First-principles data

cadmium indium sulfide (CdIn₂S₄) [Fd-3m], (310) slab, terminated by half a plane of InS₂ over S | r²SCAN | calculated gap at face 1.14 eV
gold gallium oxide (AuGaO₂) [R-3m], (11-20) slab, terminated by AuGaO₂ over AuGaO₂ | r²SCAN | calculated gap at face 0.24 eV
manganese phosphorus triselenide (MnPSe₃) [R-3], (10-11) slab, terminated by Se over Mn, Se, Se and P | r2SCAN+rVV10 | calculated gap at face 1.58 eV
S₃Sb₄Se₃ [P2₁/m], (10-1) slab, terminated by Se over Se | r2SCAN+rVV10 | calculated gap at face 1.05 eV
lanthanum silver oxysulfide (LaAgOS) [P4/nmm], (102) slab, terminated by AgO over S | r²SCAN | calculated gap at face 1.33 eV
chromium tritelluride (CrTe₃) [P2₁/c], (100) slab, terminated by Te over 2 Te | r2SCAN+rVV10 | calculated gap at face 0.46 eV
B₂O₆SrZr [R-3], (10-14) slab, terminated by O over O and SrZrB₂O₂ | r²SCAN | calculated gap at face 4.46 eV
C₇H₇LaN₂O₈ [P-1], (11-2) slab, terminated by H (out of H₂O₂) over HO (out of H₂O), H (out of H₂O), H, HO₂ (out of H₂O₂) and H | r2SCAN+rVV10 | calculated gap at face 2.86 eV
Tl2Te3 [C2/c], (100) surface, ending in half a plane of Te over Tl | r2SCAN+rVV10 | calculated gap at face 0.70 eV
scheelite-type strontium molybdate [I4₁/a], (101) slab, terminated by Sr over O | r²SCAN | calculated gap at face 4.16 eV
titanium dioxide-II [Pbcn], (001) slab, terminated by O over Ti | r²SCAN | calculated gap at face 2.85 eV
Mn2GeS4 [Pnma], (121) surface, ending in S over 2 S | r²SCAN | calculated gap at face 0.20 eV
inverse spinel magnesium ferrite [Imma], (011) slab, terminated by half a plane of Mg over Fe | r2SCAN+U | calculated gap at face 1.29 eV
TaS4 [C2/c], (10-1) surface, ending in S over 2 S and S | r2SCAN+rVV10 | calculated gap at face 0.65 eV
ScFe2Si2 [Pbcm], (100) surface, ending in Si over Fe | r²SCAN | calculated gap at face 0.00 eV
CaS3O10 [P21/c], (10-1) surface, ending in half a plane of O over half a plane of O, O, S3O2, CaO4, 2 O, CaO4, S3O2, O and 2 O | r²SCAN | calculated gap at face 5.58 eV